the gas-phase dissociative ionization e⁻ + InH2(NEtMe) → InH2 + NEtMe⁺ (rearranged) + 2 e⁻ by CCSD(T)//ωB97X-D3(BJ) (remark: not checked against measurements) -> thermochemical threshold energy at 0 K 8.02 eV
the gas-phase dissociative electron attachment e⁻ + 1,3-C4H6 → CH2CHCCH2⁻ + H, parent molecule: 1,3-butadiene by B2GP-PLYP-D3(BJ)//ωB97X-D3(BJ) (remark: not checked against measurements) -> thermochemical threshold energy at 0 K 3.52 eV
gas-phase DEA channel AlH(OH2) + e⁻ → AlH⁻ + H2O by r2SCAN-D4//ωB97X-D3(BJ) (remark: not checked against measurements; a structure keeps a stray imaginary mode) -> thermochemical threshold energy at 0 K 0.01 eV
gas-phase dissociative electron attachment e⁻ + MoCl3(NCMe)2 → MoCl2(NCMe)2 + Cl⁻, NCMe: acetonitrile by ωB97M-V//ωB97X-D3(BJ) (remark: not checked against measurements) -> thermochemical threshold energy at 0 K -0.18 eV
the gas-phase ion-pair formation e⁻ + MoOCl(OH) → MoCl(OH)⁺ + O⁻ + e⁻ by ωB97M-V//ωB97X-D3(BJ) (remark: not checked against measurements) -> thermochemical threshold energy at 0 K 13.02 eV
gas-phase dissociative electron attachment e⁻ + tBuSH → (CH3)2CSH + CH3⁻, parent molecule: tert-butanethiol by r2SCAN-D4//ωB97X-D3(BJ) (remark: not checked against measurements) -> thermochemical threshold energy at 0 K 3.20 eV
dissociative electron attachment to gas-phase TaH2Cl yielding H⁻ and TaHCl by r2SCAN-D4//ωB97X-D3(BJ) (remark: not checked against measurements; a ground state's spin is unsure) -> thermochemical threshold energy at 0 K 2.52 eV
the gas-phase dissociative electron attachment e⁻ + Zr(tBu)Cl3 → Zr(tBu)Cl2 + Cl⁻ by ωB97M-V//ωB97X-D3(BJ) (remark: not checked against measurements) -> thermochemical threshold energy at 0 K 1.46 eV
gas-phase dissociative electron attachment e⁻ + Ir(dmae)2 → Ir(dmae) + dmae⁻, dmae: 2-dimethylaminoethoxo by B2GP-PLYP-D3(BJ)//ωB97X-D3(BJ) (remark: not checked against measurements) -> thermochemical threshold energy at 0 K 4.11 eV
gas-phase ion-pair formation e⁻ + Ta(NEt)Cl3 → Ta(NEt)Cl2⁺ + Cl⁻ + e⁻ by ωB97M-V//ωB97X-D3(BJ) (remark: not checked against measurements) -> thermochemical threshold energy at 0 K 9.10 eV
Cl-atom loss on electron ionization of gaseous TaCl4(OSiH3) (products: TaCl3(OSiH3)⁺ + Cl + 2 e⁻) by r2SCAN-D4//ωB97X-D3(BJ) (remark: not checked against measurements) -> thermochemical threshold energy at 0 K 10.39 eV
gas-phase dissociative ionization e⁻ + tmeda → CH3NCH2CH2N(CH3)2 + CH3⁺ + 2 e⁻, parent molecule: tetramethylethylenediamine by CCSD(T)//ωB97X-D3(BJ) -> thermochemical threshold energy at 0 K 13.08 eV
electron-induced heterolytic cleavage NbCl5(PH3) → NbCl4(PH3)⁺ + Cl⁻ in the gas phase by ωB97M-V//ωB97X-D3(BJ) (remark: not checked against measurements) -> thermochemical threshold energy at 0 K 6.78 eV
gas-phase electron-impact dissociative ionization SiH2ClBr + e⁻ → Cl⁺ + SiH2Br + 2e⁻ by PBE0-D3(BJ)//ωB97X-D3(BJ) (remark: not checked against measurements) -> thermochemical threshold energy at 0 K 17.53 eV
the gas-phase dissociative ionization e⁻ + SnClBr2 → SnClBr⁺ + Br + 2 e⁻ by CCSD(T)//ωB97X-D3(BJ) (remark: not checked against measurements) -> thermochemical threshold energy at 0 K 11.06 eV
gas-phase ion-pair formation e⁻ + SiF4(thf) → SiF3(thf)⁺ + F⁻ + e⁻, thf: tetrahydrofuran by r2SCAN-D4//ωB97X-D3(BJ) (remark: not checked against measurements) -> thermochemical threshold energy at 0 K 8.51 eV
the gas-phase dissociative ionization e⁻ + SiClBrI → SiClI⁺ + Br + 2 e⁻ by CCSD(T)//ωB97X-D3(BJ) (remark: not checked against measurements) -> thermochemical threshold energy at 0 K 11.23 eV
gas-phase DEA channel Ru(OAc)3 + e⁻ → Ru(OAc)2⁻ + OAc by r2SCAN-D4//ωB97X-D3(BJ) (remark: not checked against measurements) -> thermochemical threshold energy at 0 K 2.28 eV
the gas-phase dissociative ionization e⁻ + CF2I → CFI + F⁺ + 2 e⁻ by B2GP-PLYP-D3(BJ)//ωB97X-D3(BJ) (remark: not checked against measurements) -> thermochemical threshold energy at 0 K 21.55 eV
gas-phase dissociative electron attachment e⁻ + SiMe2F → SiMeF⁻ + CH3 by CCSD(T)//ωB97X-D3(BJ) (remark: not checked against measurements) -> thermochemical threshold energy at 0 K 1.94 eV
gas-phase ion-pair formation e⁻ + YCl2(SMe) → YCl(SMe)⁺ + Cl⁻ + e⁻ by B2GP-PLYP-D3(BJ)//ωB97X-D3(BJ) (remark: not checked against measurements) -> thermochemical threshold energy at 0 K 7.92 eV
F-atom loss on electron ionization of gaseous SnF(NH2)3 (products: Sn(NH2)3⁺ + F + 2 e⁻) by ωB97M-V//ωB97X-D3(BJ) (remark: not checked against measurements; a structure keeps a stray imaginary mode) -> thermochemical threshold energy at 0 K 11.59 eV
Cl-atom loss on electron ionization of gaseous SnCl3 (products: SnCl2⁺ + Cl + 2 e⁻) by r2SCAN-D4//ωB97X-D3(BJ) (remark: not checked against measurements) -> thermochemical threshold energy at 0 K 11.83 eV
gas-phase dissociative ionization e⁻ + BH2(OMe) → BH(OMe)⁺ + H + 2 e⁻ by CCSD(T)//ωB97X-D3(BJ) (remark: not checked against measurements) -> thermochemical threshold energy at 0 K 10.76 eV
dissociative electron attachment to gas-phase TeBr yielding Br⁻ and Te by PBE0-D3(BJ)//ωB97X-D3(BJ) (remark: not checked against measurements) -> thermochemical threshold energy at 0 K -0.93 eV
gas-phase ion-pair formation e⁻ + AlMe2(NEtMe) → AlMe2⁻ + NEtMe⁺ (rearranged) + e⁻ by PBE0-D3(BJ)//ωB97X-D3(BJ) (remark: not checked against measurements) -> thermochemical threshold energy at 0 K 8.32 eV
gas-phase dissociative ionization e⁻ + RhCp(CO)(py) → RhCp(py) + CO⁺ + 2 e⁻, py: pyridine by r2SCAN-D4//ωB97X-D3(BJ) (remark: not checked against measurements) -> thermochemical threshold energy at 0 K 15.50 eV
the gas-phase dissociative electron attachment e⁻ + HNCO → NCO⁻ + H, parent molecule: isocyanic acid by ωB97M-V//ωB97X-D3(BJ) (remark: not checked against measurements) -> thermochemical threshold energy at 0 K 1.22 eV
the gas-phase dissociative ionization e⁻ + SnClBr → SnBr⁺ + Cl + 2 e⁻ by PBE0-D3(BJ)//ωB97X-D3(BJ) (remark: not checked against measurements) -> thermochemical threshold energy at 0 K 10.99 eV
the gas-phase dissociative ionization e⁻ + SbO → Sb⁺ + O + 2 e⁻ by CCSD(T)//ωB97X-D3(BJ) (remark: not checked against measurements; an atom's spin-orbit lowering may be too small) -> thermochemical threshold energy at 0 K 12.86 eV
the gas-phase dissociative electron attachment e⁻ + GaH2(NEt2) → GaH2 + NEt2⁻ by B2GP-PLYP-D3(BJ)//ωB97X-D3(BJ) (remark: not checked against measurements) -> thermochemical threshold energy at 0 K 2.82 eV
the gas-phase dissociative electron attachment e⁻ + Mg(NH2)(OiPr) → Mg(NH2) + OiPr⁻ by CCSD(T)//ωB97X-D3(BJ) (remark: not checked against measurements) -> thermochemical threshold energy at 0 K 2.48 eV